Formula  Symmetry  System  Theory  Remark  N(E) within ~0.4 eV of E_F [states/eV per atom]
rock-salt cadmium monoxide  -  F_{O} defect, 1/16 substitution  PBE  -  0.037
C15 ZrV2  -  -  r2SCAN+SOC  -  1.800
TiTaAl6  Cmmm  neutral Ta vacancy, 32-atom cell  rSCAN  -  0.298
TaWSe4  P-6m2, No. 187  -  r²SCAN  -  0.340
Ga3AlN3As  P3m1, No. 156  neutral V_{N} defect (site 3 of 6), 48-atom supercell  PBEsol  -  0.178
NiAl  P4/mmm  Fe substituting for Ni, under -1% of biaxial strain in the (001) plane, 6.25% Fe  PBE  -  0.469
GaAl  Pm  neutral Ga vacancy (next to 9 Al and 3 Ga), 32-atom cell  r²SCAN  -  0.344
Cu3Se2  Cm  neutral Cu vacancy (7-fold site), 30-atom cell  r²SCAN  doubtful  0.614